V7W (I4/mmm) by PET-OMat-S (machine-learned potential) → lowest optical phonon at the zone centre (negative if imaginary) 122.6 cm⁻¹
Nb2MoAu (Fm-3m) by HSE06 → lowest optical phonon at the zone centre (negative if imaginary) 124.0 cm⁻¹
Cr3Si-type Ti₃Pt by PET-OMAD-S (machine-learned potential) → lowest optical phonon at the zone centre (negative if imaginary) 121.7 cm⁻¹
In3GaAsBi3 (R3m) by r²SCAN (remark: metallic, and in good metals electrons carry most of the heat; the lattice part leaves out scattering by electrons, so may be too high) → lowest optical phonon at the zone centre (negative if imaginary) 22.32 cm⁻¹, mean lattice thermal conductivity at 300 K 4.156 W/(m K), lattice thermal conductivity across the c axis at 300 K 4.659 W/(m K), mean lattice thermal conductivity at 300 K with a single isotope of each element 4.162 W/(m K)
Ti₂AlCu (P4/mmm), constrained to the Ti₂AlAg lattice by GGA-PBEsol → lowest optical phonon at the zone centre (negative if imaginary) 138.7 cm⁻¹
In₂Ga₂Sb₃As (P3m1) by PET-MAD-S 1.6 (machine-learned potential) → lowest optical phonon at the zone centre (negative if imaginary) 32.16 cm⁻¹
NiPtAl₂ (P4/mmm), +1.6% strain applied along the [001] axis by HSE06 → lowest optical phonon at the zone centre (negative if imaginary) 86.38 cm⁻¹
Al₃N₂P (P3m1), sheared by +3% between the [0001] and [112̄0] axes by r²SCAN → lowest optical phonon at the zone centre (negative if imaginary) 70.93 cm⁻¹
TiZnBi (I4/mmm) by r²SCAN → lowest optical phonon at the zone centre (negative if imaginary) 67.44 cm⁻¹
CaAgSeCl (R3̄m), +3% equibiaxial strain in (0001) by rVV10 → lowest optical phonon at the zone centre (negative if imaginary) 46.45 cm⁻¹
Ca₂IrCuN₂ (Pmmm) by r²SCAN (remark: doubtful) → lowest optical phonon at the zone centre (negative if imaginary) 74.94 cm⁻¹
Gd₂MnFe₂ (Immm), 7.5 GPa by GGA-PBEsol → lowest optical phonon at the zone centre (negative if imaginary) 108.7 cm⁻¹
Ta₄CuAgAl₆ (C2/m) by r²SCAN → lowest optical phonon at the zone centre (negative if imaginary) 82.56 cm⁻¹
Cd₃SnS₄ (I4̄2m), constrained to the Cd₃SnSe₄ lattice by GGA-PBEsol → lowest optical phonon at the zone centre (negative if imaginary) 58.80 cm⁻¹, mean electronic relative permittivity 6.947, long-wavelength refractive index (mean over directions) 2.636
ordered Sn₀.₅Ge₁.₅C (P3m1), 5 GPa by r²SCAN → lowest optical phonon at the zone centre (negative if imaginary) 65.00 cm⁻¹
Ni₅Sn (R32) by HSE06 → lowest optical phonon at the zone centre (negative if imaginary) 97.02 cm⁻¹
ordered Cs₀.₅K₀.₅S (Imm2) by SevenNet-0 (machine-learned potential) → lowest optical phonon at the zone centre (negative if imaginary) 69.98 cm⁻¹
Nb₃CuAu₂Zn₆ (Cmmm), -1.2% strain applied along the [010] axis by CHGNet 0.3.0 (machine-learned potential) → lowest optical phonon at the zone centre (negative if imaginary) 33.79 cm⁻¹
OsIr7 (Fm-3m) by r²SCAN → lowest optical phonon at the zone centre (negative if imaginary) 106.2 cm⁻¹
VS₂ (R3̄m), constrained to the NbS₂ lattice by rVV10 → lowest optical phonon at the zone centre (negative if imaginary) -109.1 cm⁻¹
PbSn₄Se₅ (C2/m) by GGA-PBEsol → lowest optical phonon at the zone centre (negative if imaginary) 29.55 cm⁻¹
ordered Al₀.₂₅In₀.₇₅N (Pm3̄m) by GGA-PBEsol → lowest optical phonon at the zone centre (negative if imaginary) -224.8 cm⁻¹
TiWAl (Fmm2) by GGA-PBEsol → lowest optical phonon at the zone centre (negative if imaginary) 62.61 cm⁻¹, electron-phonon coupling constant λ 0.423, electrons' mean free path at 300 K 2.784 nm
Ga₂B₄As₃Sb₃ (P3m1), +1% equibiaxial strain in (0001) by r²SCAN → lowest optical phonon at the zone centre (negative if imaginary) 50.67 cm⁻¹
Al₅Sn (Cmmm) by PET-MAD-S 1.6 (machine-learned potential) → lowest optical phonon at the zone centre (negative if imaginary) 57.60 cm⁻¹
Pb4Se2STe (Cm), +2% uniaxial strain along [001], other dimensions held by GFN1-xTB (tight binding) → lowest optical phonon at the zone centre (negative if imaginary) 25.77 cm⁻¹
Y3Ni2Cu (P4/mmm) by PET-OMat-S (machine-learned potential) → lowest optical phonon at the zone centre (negative if imaginary) 60.17 cm⁻¹
GaIn₂As₂Sb (P3m1) by r²SCAN → lowest optical phonon at the zone centre (negative if imaginary) 35.89 cm⁻¹, mean lattice thermal conductivity at 300 K 9.879 W/(m K), lattice thermal conductivity across the c axis at 300 K 10.20 W/(m K), lattice thermal conductivity along the c axis at 300 K 9.228 W/(m K), mean lattice thermal conductivity at 300 K with a single isotope of each element 9.931 W/(m K)
L12 Pt₃Ag (Pm3̄m), -1% strain applied along the [110] axis by HSE06 → lowest optical phonon at the zone centre (negative if imaginary) 124.5 cm⁻¹
Ga6Se5S (P3m1), at 3 GPa by HSE06+D3(BJ) → lowest optical phonon at the zone centre (negative if imaginary) 27.34 cm⁻¹
Zr2Au3 (P4/nmm) by MACE-MPA-0 (machine-learned potential) → lowest optical phonon at the zone centre (negative if imaginary) 41.81 cm⁻¹
CuCd₂GaS₄ (I4̄), constrained to the CuHg₂GaS₄ lattice by GGA-PBEsol → lowest optical phonon at the zone centre (negative if imaginary) 61.78 cm⁻¹